- H interstitial in an amorphous In-W mixed oxide (In:W = 14:1 by moles of metal), O-site average, CN(O–In) = 3: DFT (r2SCAN) (remark: a learned potential made the glass; not checked against measurements) energy relative to the average O site (charge +1) -0.30 eV